Computed values

diffusion of the interstitial H along the Σ13 (510)[001] symmetric tilt grain boundary in diamond-cubic Si (charge 0) was studied in GGA-PBEsol (remark: not checked against measurements), where its energy of segregation of the defect from the Si bulk (negative when exothermic) equals -0.55 eV.

the gas-phase silylation Ir(acac)(CO)2 + SiH4 → Ir(SiH3)(CO)2 + Hacac (Hacac: acetylacetone (enol), acac: acetylacetonate) was studied in transition-state theory with Eckart tunneling on PW6B95-D3(BJ)//ωB97X-D3(BJ) (remark: not checked against measurements), where its log10 k_HPL at 100 °C (k in cm³/molecule/s) equals -28.9, its log10 k_HPL at 200 °C (k in cm³/molecule/s) equals -25.3, its log10 k_HPL at 300 °C (k in cm³/molecule/s) equals -23.0 and its log10 k_HPL at 400 °C (k in cm³/molecule/s) equals -21.4.

Within ωB97M-V with measured sublimation enthalpies and rev-vdW-DF2's formation energy of the solid, the reaction RhCp(CO)2(g) + 3/2 SiH2Cl2(g) → RhSi(s) + CpH(g) + 1/2 SiCl2(g) + 2 CO(g) + 2 HCl(g) (remark: this method missed its lab check) is found to have a reaction enthalpy at 298 K of 0.84 eV.

An Al atom (in CH5AlN; bonded to N and C, and to 2 N of the surface) of the adsorbed product of the step N-AlMe2* + NH3 → N-AlMe(NH2)* + CH4 (earlier: AlMe3 monomer binds at N-H and loses Me as CH4) on AlN(10-10) with 1 ML of NH2 on Al and 1 ML of H on N (1 ML = one per top-layer atom of that element) (coverage 1.08 per nm²) was studied in PBEsol ΔSCF on r2SCAN+rVV10 geometries (remark: its lab check passed, but had no case like this; the product may have lower forms), where its Al 2p3/2 core-level shift with respect to the substrate line equals -0.05 eV.

a rearranged amorphous SiO2 surface with free OH at an adsorbed HF coverage of 0.7 nm⁻² (1.45 nm² cell) was studied in RPBE//r2SCAN+rVV10 (remark: a rebuilt layer, which a real surface needn't reach; one patch of a glass that a learned potential made), where its surface-modification-induced change in vacuum level relative to the electrostatic potential at the slab center equals 0.42 eV.

Within RPBE//r2SCAN+rVV10, the reaction OH(surface) + HF(g) → F(surface) + H2O(g) on rearranged OH-terminated amorphous Al2O3 with 1.8 OH/nm² replaced by F (1.11 nm² cell) (remark: not checked against measurements; one patch of a glass that a learned potential made) is found to have a mean reaction energy between zero coverage and this coverage of -0.57 eV and a mean differential reaction energy over the coverage step from 0.9 per nm² to this coverage of -0.50 eV.

Within harmonic transition-state theory on r2SCAN+rVV10//rev-vdW-DF2, *CH2OH → *CHOH + *H over Ru(10-11) (remark: the same calculation in rev-vdW-DF2 missed its lab check on barriers) is found to have a log10 of the forward rate coefficient in s⁻¹ at 200 °C of 10.5, a log10 of the forward rate coefficient in s⁻¹ at 300 °C of 11.0, a log10 of the forward rate coefficient in s⁻¹ at 400 °C of 11.3 and a log10 of the reverse reaction rate per site in s⁻¹ at unit coverages and 300 °C of 6.8.

Within r²SCAN, fcc Ir(100) capped with a thin melt-quenched TiN layer (layer of 44 atoms per nm², mean of 2 samples, 118 Å² surface cell) (remark: a learned potential made the layer) is found to have a mean Ir–N bond distance across the interface between added atoms and substrate of 2.08 Å and a mean Ir–Ti bond distance across the interface between added atoms and substrate of 2.85 Å.

a-In2O3:O_i was studied in DD-PBE0 (remark: a learned potential made the glass; not checked against measurements, and a related check on crystals missed), where its spread (1σ) of the 0/-2 defect transition level over sites equals 0.29 eV and its standard deviation of ε(0/-2) − E_VBM across sites equals 0.33 eV.

the cleavage of the Si–O bond by HCl in water for the Si(OH)F2-OSiH3 cluster model of SiO2 (3 further explicit waters, etchant at 1 mol/L, its parts already together, an alternative to the lowest path found, associative path) was studied in PBE0-D3(BJ)/SMD//B3LYP-D4 (remark: this method missed its lab check), where its maximum Gibbs energy rise from the reactants or any minimum to a later transition state at 25 °C equals 90.3 kJ/mol.

An In atom (bonded to 5 O; to 6 O without the defect; 2.37 Å from the defect) at an O vacancy holding one H (charge +1; as H on metal; the missing O was bonded to 2 In, 1 Ga and 1 Zn; nearest metals Ga at 2.0 Å, In at 2.3 Å, Zn at 2.3 Å, In at 2.4 Å and Zn at 3.3 Å) in a-InGaZnO4 was studied in r²SCAN (remark: such values missed their lab check, which had only other elements; a learned potential made the glass; the sign means little, as η is near 1), where its indium-115 quadrupolar coupling C_Q equals 208 MHz and its EFG asymmetry parameter η equals 0.93.

The Mn-Mn pair (Mn on Al's site) in Al (Fm-3m) (108-site supercell, 4.87 Å apart, on lattice sites 4.88 Å apart, sharing 2 host neighbours, antiparallel moments) was studied in r²SCAN (remark: not checked against measurements), where its energy of another magnetic state above this one (with parallel moments) equals 0.050 eV.

A Ga atom (bonded to 4 O; to 5 O without the defect; 2.69 Å from the defect) at an O vacancy (charge +2; the missing O was bonded to 3 Ga; nearest metals Ga at 2.5 Å, Ga at 2.7 Å, Ga at 3.3 Å, Zn at 3.3 Å and Zn at 3.4 Å) in amorphous In-Ga-Zn oxide (In:Ga:Zn = 1:2:1) was studied in r²SCAN (remark: such values missed their lab check; a learned potential made the glass; includes a lasting rearrangement of the glass), where its nuclear quadrupole coupling constant C_Q of ⁷¹Ga equals -13.5 MHz and its EFG asymmetry parameter η equals 0.62.

A Zr dopant on an In site (ZrIn) in indium(III) phosphide (charge +1) was studied in r²SCAN, where its distance of the zirconium atom from its nominal lattice position equals 0.01 Å.

the gas-phase reaction Ti(OiPr)4 + NH3 → Ti(NH2)(OiPr)3 + iPrOH was studied in transition-state theory on ωB97M-V//PBE0-D3(BJ) (remark: not checked against measurements; the saddle lies below the separated products; the barrier from the reactants' complex may be much higher), where its log10 of the pseudo-first-order rate coefficient (s⁻¹) at 200 °C under 100 Pa of the co-reactant equals -4.3, its log10 of the pseudo-first-order rate coefficient (s⁻¹) at 300 °C under 100 Pa of the co-reactant equals -3.1 and its log10 of the pseudo-first-order rate coefficient (s⁻¹) at 400 °C under 100 Pa of the co-reactant equals -2.3.

polar orthorhombic (Pca21) HfO2 with Al on 6.25% of the cation sites, Sc on 6.25% of the cation sites and compensating vacancies on 3.12% of the O sites (stress-free, one quasi-random Hf28Al2Sc2O62 cell, uniform polarization reversal with the polar and spacer layers swapping roles) was studied in r²SCAN (remark: not checked against measurements), where its activation barrier for ferroelectric switching equals 41.8 meV per formula unit, its energy of the switched state relative to the initial state, with the dopant sites unchanged equals 28.2 meV per formula unit and its spontaneous polarisation along c, taken as half the switched charge equals 40.0 μC cm⁻².